First-principles data

Cd$_{4}$MgS$_{2}$Se$_{3}$ (Imm2, No. 44) by r2SCAN => static dielectric constant ε$_{0}$ 9.0
Ti8Al2BiSb (P-1, No. 2) by AM05 => DOS within ~0.4 eV of E$_{F}$ 0.934 states/eV per atom
BiSbIn$_{2}$O$_{6}$ (Pmn2$_{1}$, No. 31) by r2SCAN => ΔE$_{f}$ -1.51 eV atom⁻¹
Nb2Si (P-62m) by HSE06 => calculated band-gap energy 0.00 eV